According to r2SCAN on HSE06 geometries, a carbon-on-oxygen substitution (C_{O}) in α-quartz silica (P3₂21, #154) (charge 0, spin 1, about C1 symmetry, nucleus: O with 2 Si at 1.60 to 1.61 Å, 2.77 Å from the atom with the most spin) has a ¹⁷O quadrupole coupling constant of -4.75 MHz and a Voronoi atomic spin population ρ of 0.025 electrons.
At the DFT-r2SCAN level, phosphorus in place of an tungsten atom in amorphous WN (mean value over the sites sampled) (remark: not checked against measurements; a learned potential made the glass) shows a substitution energy relative to bulk P and bulk W of 0.98 eV.
At the DFT-HSE06 level, an O atom (bonded to 4 Zr at 2.14 to 2.34 Å; 2.2 Å into the amorphous ZrO2 from the interface) in a stack of bilayer of a-ZrO₂ on top of a-SiO₂ (remark: one small model of the interface) shows a q_O (IAO, ground state) of -0.84 e.
According to HISS, interstitial H near the interface of amorphous HfO2 on amorphous InGa3Zn2O8 (3.3 Å into the amorphous InGa3Zn2O8 from interface 2, bonded to 1 O at charge +1, bonded to 1 O at charge -1, Fermi level at the VBM of amorphous InGa3Zn2O8, against H2 molecules) (remark: one site in one model; includes a wider rearrangement of the stack; the H stays a proton, with its electrons on the stack's own atoms; a charge may be bound only by the small cell; not checked against measurements) has a ΔHf (q = 0) of 1.00 eV.
According to harmonic transition-state theory on optB88-vdW//rev-vdW-DF2, *Ru(OH) → *RuO + *H over Ru(0001) (remark: the same calculation in rev-vdW-DF2 missed its lab check on barriers) has a log10 kf(200 °C) in s⁻¹ of -0.6, a log10 kf(300 °C) in s⁻¹ of 1.6, a log10 kf(400 °C) in s⁻¹ of 3.1 and a common logarithm of the rate constant of the back reaction in s⁻¹ per site, at 300 °C and unit coverages of 2.8.
According to DFT-HSE06, O_i in amorphous InGaZnO₄ generated with a cooling rate of 270 K/ps (at a site where it rests at charge 0 as a peroxide ion, with O bonded to In at 2.16 Å, In at 2.19 Å, Zn at 2.37 Å, and O bonded to Zn at 1.96 Å, Zn at 2.06 Å) (remark: a learned potential made the glass; not checked against measurements, and a related check on crystals missed; one site in one model) has a (0/2−) charge transition level above the VBM of 1.63 eV.
According to r2SCAN + Boltzmann transport with a constant relaxation time, InRuSc₂ (P4/mmm, #123) (r²SCAN geometry) (remark: this method missed its lab check on Hall coefficients for a constant mean free path) has a normal Hall coefficient at 295 K (low field along a, negative for n-type conduction) of 2.64 ×10⁻¹⁰ m³/C, a 295 K low-field ordinary Hall coefficient (B along c, electrons negative, holes positive) of 6.12 ×10⁻¹⁰ m³/C and a low-field ordinary Hall constant at 295 K, averaged over field directions (positive if hole-like) of 3.80 ×10⁻¹⁰ m³/C.
According to rev-vdW-DF2, BHN(C(CH3)(NCH(CH3)2))(CH(CH3)2) adsorbed on Co(0001) has a shortest B–Co bond length between adsorbate and surface of 1.89 Å, a shortest H–Co bond length between adsorbate and surface of 1.54 Å, a shortest N–Co bond length between adsorbate and surface of 2.03 Å, a r(B–H) within the adsorbate of 1.43 Å, a r(B–N) within the adsorbate of 1.46 Å and a d_max(N-C) within the adsorbate of 1.49 Å.
According to r2SCAN + Landauer transport, O at the Σ3(111)[11̄0] coherent twin boundary in fcc Rh (interstitial impurity, 5.33 impurity atoms per nm²) (remark: this method missed its lab check on pure metals' clean boundaries; the solute hardly binds there; the solute's site lies off the boundary plane; may not be converged) has a ΔRA relative to the clean boundary of 0.412 fΩ m², a specific resistance (resistance × area) of 0.486 fΩ m², an average probability of electron reflection of 51.9 % and a Landauer conductance per unit cross-sectional area of 1.067 ×10¹⁵ S/m².
According to DFT-HSE06, the vacancy-hydrogen pair (v_{Si}–Hᵢ) in 4H-silicon carbide (4H polytype, charge -2, spin 1/2, on the quasi-cubic site of Si, about C1 symmetry, nucleus: C with 3 Si at 1.78 to 1.79 Å, 3.39 Å from the atom with the most spin) has a principal ¹³C hyperfine coupling constant of smallest magnitude of 8.88 MHz, an intermediate-magnitude principal value of the ¹³C hyperfine tensor of 9.00 MHz, a ¹³C hyperfine tensor eigenvalue with the largest absolute value of 25.0 MHz and a core spin-polarisation contribution to the ¹³C Fermi contact term of -5.73 MHz.
At the ωB97M-V//ωB97X-D3(BJ) level, the gas-phase ion-pair formation e⁻ + SnEt3Cl → SnEt2Cl⁻ + C2H5⁺ + e⁻ (remark: not checked against measurements) shows a thermodynamic threshold energy at 0 K of 8.44 eV.
According to PBEsol on rescaled r2SCAN geometries, a freestanding nanowire (growth direction [110], diameter 1.32 nm) of cobalt disilicide (CoSi₂) (Fm3̄m, #225) (41 atoms/cell, cell formula Co₁₄Si₂₇) (remark: not checked against measurements) has an E − E_bulk per atom (0 K, μ of excess atoms set to that of metallic Co) of 0.483 eV per atom and an excess energy normalised by nominal surface area (T = 0 K, extra atoms referred to cobalt metal) of 2.04 J/m2.
At the r2SCAN+rVV10 level, the reaction Al(TMEDA)* + 3 F* → Al vacancy + AlF3(TMEDA)(g) (TMEDA = tetramethylethylenediamine) at a top Al atom (originally bonded to 5 F) on α-AlF3(01-12) at its fivefold site (1.92 nm² cell) (remark: not checked against measurements) shows an energy change on desorption of the etch product of 6.26 eV.
At the DFT-PBEsol level, polar orthorhombic (Pca21) HfO2 with Lu on 6.25% of the cation sites and compensating vacancies on 1.56% of the O sites ((001) film at 0% biaxial strain, one quasi-random Hf30Lu2O63 cell, single domain, axis 1 the long one and 3 along the polarization as counted from fluorite) (remark: not checked against measurements) shows a piezoelectric tensor element e33 of -1.21 C/m², a piezoelectric tensor element e31 of -1.30 C/m², a piezoelectric tensor element e32 of -1.28 C/m², a piezoelectric tensor element e15 of -0.18 C/m² and a piezoelectric tensor element e24 of 0.65 C/m².
At the DFT-r2SCAN level, an O atom (bonded to 1 Ga and 3 Zn; to 1 In, 1 Ga and 2 Zn without the defect; 3.07 Å from the defect) at interstitial H (charge -1; as a hydroxyl; nearest metals Zn at 2.2 Å, Zn at 2.3 Å, In at 2.5 Å, Zn at 2.7 Å and Zn at 2.9 Å) in amorphous In-Ga-Zn oxide (In:Ga:Zn = 1:1:4) (remark: not checked against measurements; a learned potential made the glass; metals trap two of the electrons, and in HSE06 such forms are almost never as stable as charge +1; includes a lasting rearrangement of the glass; without the cell's charged background, about 0.2 eV higher per unit of positive charge; with the core hole its sign may differ) shows an initial-state O 1s core-level binding energy shift relative to the O average in the defect-free film of 0.36 eV and an initial-state O 1s core-level binding energy shift relative to the same atom in the defect-free structure of 0.21 eV.
At the B2GP-PLYP-D3(BJ)//ωB97X-D3(BJ) level, the gas-phase dissociative electron attachment e⁻ + C2H3F → CHF=CH⁻ + H (parent molecule: fluoroethylene) (remark: not checked against measurements) shows a thermodynamic threshold energy at 0 K of 3.34 eV.
According to rev-vdW-DF2, a parallel bilayer of boron phosphide on WS2 in AbA Ca stacking (sites lettered from the bottom, anions in capitals, strained to a common lattice) (remark: not checked against measurements) has an electrostatic potential difference (vacuum above minus vacuum below) of 167.1 mV and a layer-breathing phonon frequency with the layers treated as rigid of 51.5 1/cm.
According to PBEsol on r2SCAN+rVV10 geometries, anatase TiO₂ co-doped with 1 Ga and 1 Ta on Ti sites per 16 formula units (most stable configuration found, fully relaxed cell, orthorhombic Pmm2, parent anatase axes with a ≤ b) (remark: not checked against measurements) has a mean Born effective charge Z*aa of Ta of 7.33 e, a mean Ta BEC along b of 6.14 e, an avg. Ta Born effective charge (BEC, cc component) of 6.86 e, a mean Born effective charge Z*aa of O of -3.17 e, a mean O BEC along b of -3.15 e and an avg. O Born effective charge (BEC, cc component) of -2.78 e.
According to RPBE-D3(0) on r2SCAN+rVV10 geometries, one Cl atom on free-standing monolayer h-BN with a divacancy (where it lands) (remark: bonds of the sheet break open) has a net magnetic moment of 1 μB.
At the PW6B95-D3(BJ)//ωB97X-D3(BJ) level, the prereaction complex for the ligand exchange SiH(CH₃)₃(g) + BH₃(g) → SiH₂(CH₃)₂(g) + BH₂CH₃(g) (S = 0) (remark: not checked against measurements) shows a H − H(separated reactants) at 298 K of -69.0 kJ/mol.
According to DFT-PBEsol, the band of the symmetric C-H stretch of CH3 bonded to Si (9 modes per cell) on Si(111) with each topmost Si atom capped by a single CH₃ group (slab model with a cell area of 1.2 nm²) (remark: not checked against measurements; rough, from few k-points) has an infrared intensity per cell, sum of the two in-plane polarizations of 0.6 km/mol.
At the PBE0-D3(BJ)//ωB97X-D3(BJ) level, the gas-phase ion-pair formation e⁻ + IrCp(thf) → IrCp⁻ + THF⁺ + e⁻ (thf: tetrahydrofuran) (remark: not checked against measurements; a ground state's spin is unsure) shows a thermodynamic threshold energy at 0 K of 9.13 eV.
At the ωB97X-D3(BJ) level, the transition state of the gas-phase ligand exchange Cu(Me-amd) + Al(CH3)3 → Cu(CH3) + Al(Me-amd)(CH3)2 (singlet path, step 2 of 2; Me-amd: N,N'-dimethylacetamidinate) shows a copper–nitrogen distance for the bond that the reaction cleaves of 1.94 Å, a MBO of the Cu–N bond that breaks in the reaction of 0.42, an aluminum–carbon distance for the bond that the reaction cleaves of 3.81 Å, a MBO of the Al–C bond that breaks in the reaction of 0.00, a Cu-C bond distance (bond that forms during the reaction) of 1.91 Å and a bond order (Mayer) of the Cu–C bond formed on going from reactants to products of 1.09.
At the DFT-r2SCAN level, an H atom (neighbours In at 1.88 Å (which has 5 O), In at 1.96 Å (5 O); nearest O at 2.54 and 2.58 Å; H at 2.28 Å) at an O vacancy holding two H (charge 0; as two H on metals; the missing O was bonded to 3 In and 1 Ga; nearest metals Ga at 1.9 Å, In at 2.2 Å, In at 2.3 Å, In at 2.5 Å and In at 3.4 Å) in a-In-Ga-O (cation ratio In:Ga = 2:1) (remark: such values missed their lab check, which had only other elements; a learned potential made the glass) shows a quadrupolar coupling C_Q(²H) of 0.042 MHz and an electric field gradient asymmetry parameter of 0.66.